intermetallic La3RhIn3Pb2 (space group P-62m, hexagonal) was studied in r2SCAN, where its product of resistivity and electron mean free path along the least favourable axis equals 44.3 ×10⁻¹⁶ Ω m².